Calculated properties

Ni6Al5Ga (Cmmm)
functional: r²SCAN
density of states within about 0.4 eV of the Fermi level: 0.435 states/eV per atom

TaNi7 (P-6m2)
functional: EAM (force field)
elastic constant C44: 60.86 GPa
Poisson's ratio (Hill average): 0.311
longitudinal speed of sound in a polycrystal: 5.200 km/s
transverse speed of sound in a polycrystal: 2.723 km/s
elastic Debye temperature: 401.6 K

WMoO6 (R3m)
functional: HSE
calculated band gap: 3.34 eV

SrAg2Sn3 (P6/mmm), using the SrAg2Al3 cell parameters
functional: TPSS
density of states within about 0.2 eV of the Fermi level: 0.324 states/eV per atom